Relaxed structures from a DFT study of the CsCl-type IrAl(110) / 15.8 O atoms per nm² / CsCl-type IrAl(110) junction

They can include metastable forms and reference structures, such as a clean host or a free molecule. Learned potentials proposed many of the starting structures, and made any amorphous part.

One of the parted halves (Al31Ir28O9), relaxed in r2SCAN with the first 20 atoms held:
68
Lattice="7.3328 0 0 2.4443 8.6418 0 0 0 38" pbc="T T F"
Ir 3.666 0 6.5
Al 6.111 0.864 6.5
Ir 1.222 1.728 6.5
Al 3.666 2.593 6.5
Ir 6.111 3.457 6.5
Al 1.222 4.321 6.5
Ir 3.666 5.185 6.5
Al 6.111 6.049 6.5
Ir 8.555 6.913 6.5
Al 3.666 7.778 6.5
Ir 0 0 8.617
Al 2.444 0.864 8.617
Ir 4.889 1.728 8.617
Al 7.333 2.593 8.617
Ir 2.444 3.457 8.617
Al 4.889 4.321 8.617
Ir 7.333 5.185 8.617
Al 2.444 6.049 8.617
Ir 4.889 6.913 8.617
Al 7.333 7.778 8.617
Al 6.086 0.878 10.719
Ir 1.213 1.726 10.709
Ir 6.118 3.465 10.713
Al 1.248 4.307 10.736
Ir 3.68 5.189 10.718
Al 6.127 6.034 10.733
Ir 8.554 6.909 10.71
Al 3.65 7.781 10.724
Ir 6.097 8.634 10.712
Al 3.665 2.602 10.753
Ir 7.3 0.011 12.78
Al 2.42 0.911 12.837
Ir 4.894 1.748 12.799
Ir 2.475 3.473 12.835
Ir 7.36 5.164 12.8
Ir 4.886 6.904 12.778
Al 7.354 7.777 12.836
Al 7.338 2.608 12.856
Al 4.9 4.297 12.942
Al 2.443 6.029 12.857
Al 3.591 7.823 14.834
Ir 6.028 8.562 14.831
Ir 1.144 1.692 14.921
Al 6.149 6.021 14.858
Ir 8.537 6.861 14.906
Ir 6.225 3.473 15.005
Ir 3.708 5.32 14.989
Ir 3.694 2.535 15.328
Ir 5.976 0.867 15.38
Ir 1.423 4.212 15.623
Al 2.613 0.995 17.146
Al 7.011 7.767 17.062
Al 4.141 6.521 17.24
Al 7.082 0.065 17.419
Al 3.289 3.774 17.446
Al 6.147 4.604 17.362
Al 5.234 1.89 17.506
O 5.882 6.355 17.557
O 3.883 8.242 17.631
Al 8.029 2.882 17.698
Al 8.749 5.625 17.695
O 4.111 0.562 18.042
O 8.494 7.343 18.022
O 4.94 3.544 18.126
O 2.288 2.439 18.241
O 3.102 5.438 18.22
O 6.88 1.629 18.271
O 7.571 4.466 18.444

One of the parted halves (Al24Ir27O), relaxed in r2SCAN with the first 20 atoms held:
52
Lattice="7.3328 0 0 2.4443 8.6418 0 0 0 38" pbc="T T F"
Al 3.57 0.497 28.19
Ir 6.014 1.361 28.19
Al 1.125 2.225 28.19
Ir 3.57 3.089 28.19
Al 6.014 3.954 28.19
Ir 8.458 4.818 28.19
Al 3.57 5.682 28.19
Ir 6.014 6.546 28.19
Al 8.458 7.41 28.19
Ir 3.57 8.275 28.19
Al 7.236 0.497 30.307
Ir 2.347 1.361 30.307
Al 4.792 2.225 30.307
Ir 7.236 3.089 30.307
Al 2.347 3.954 30.307
Ir 4.792 4.818 30.307
Al 7.236 5.682 30.307
Ir 2.347 6.546 30.307
Al 4.792 7.41 30.307
Ir 7.236 8.275 30.307
Al 3.833 0.917 20.042
O 3.13 7.871 20.633
Al 4.702 7.517 21.543
Al 7.161 0.555 21.572
Ir 4.726 2.449 21.613
Ir 2.56 3.916 21.725
Al 7.322 5.681 21.74
Ir 4.931 5.018 21.902
Ir 2.321 6.475 21.95
Ir 7.207 8.286 21.94
Ir 2.332 1.378 22.029
Ir 7.306 3.102 21.96
Al 6 3.959 23.917
Al 3.603 5.666 23.934
Al 3.557 0.47 23.982
Ir 5.979 1.358 23.978
Al 1.063 2.212 24.003
Ir 3.527 3.055 24.044
Ir 8.487 4.813 23.994
Ir 6.04 6.573 23.985
Al 8.475 7.402 23.952
Ir 3.551 8.263 23.966
Al 7.228 0.495 26.057
Ir 2.34 1.351 26.113
Al 4.796 2.22 26.082
Ir 7.226 3.096 26.087
Al 2.345 3.957 26.093
Ir 4.796 4.82 26.081
Al 7.237 5.684 26.057
Ir 2.356 6.547 26.09
Al 4.79 7.407 26.059
Ir 7.24 8.273 26.095

One of the parted halves (Al24Ir27, net moment 0.9 μB), relaxed in r2SCAN with the first 20 atoms held:
51
Lattice="7.3328 0 0 2.4443 8.6418 0 0 0 38" pbc="T T F"
Al 3.57 0.497 28.19
Ir 6.014 1.361 28.19
Al 1.125 2.225 28.19
Ir 3.57 3.089 28.19
Al 6.014 3.954 28.19
Ir 8.458 4.818 28.19
Al 3.57 5.682 28.19
Ir 6.014 6.546 28.19
Al 8.458 7.41 28.19
Ir 3.57 8.275 28.19
Al 7.236 0.497 30.307
Ir 2.347 1.361 30.307
Al 4.792 2.225 30.307
Ir 7.236 3.089 30.307
Al 2.347 3.954 30.307
Ir 4.792 4.818 30.307
Al 7.236 5.682 30.307
Ir 2.347 6.546 30.307
Al 4.792 7.41 30.307
Ir 7.236 8.275 30.307
Al 3.778 0.848 20.029
Ir 4.676 2.408 21.598
Al 7.149 0.516 21.74
Ir 2.505 3.91 21.684
Al 7.361 5.68 21.716
Al 4.784 7.43 21.742
Ir 2.248 1.305 21.94
Ir 4.92 4.95 21.913
Ir 7.223 8.272 21.923
Ir 7.256 3.117 21.958
Ir 2.405 6.549 21.952
Al 3.549 0.483 23.947
Al 5.993 3.954 23.933
Al 3.598 5.657 23.934
Ir 5.967 1.358 23.996
Al 1.071 2.213 23.978
Ir 3.52 3.045 24.025
Ir 8.477 4.785 23.993
Ir 6.048 6.566 23.989
Al 8.482 7.391 23.951
Ir 3.556 8.273 23.992
Al 7.224 0.497 26.068
Ir 2.336 1.348 26.104
Al 4.783 2.223 26.087
Ir 7.225 3.096 26.09
Al 2.348 3.95 26.09
Ir 4.797 4.821 26.08
Al 7.243 5.681 26.066
Ir 2.356 6.54 26.084
Al 4.795 7.406 26.068
Ir 7.237 8.269 26.09
